Computed values

crystal & space group & functional & result & lab value \\
\hline
GaOF & #62 & the Wannier-Mott model (on r²SCAN's masses and permittivity) & binding energy of the exciton by the Wannier-Mott model 0.494 eV; radius of the exciton by the Wannier-Mott model 5.1 Å & - \\
NaLi$_3$Sn$_2$ & #194 & r2SCAN & calculated band gap 0.00 eV & - \\
CaZrPt & F-43m & r2SCAN & calculated band gap 0.00 eV & - \\
V2O5 & C2 & r²SCAN, of the electrons alone, at long wavelengths & refractive index 2.620; birefringence 0.029 & V2O5 (Pmmn): refractive index 2.42 \\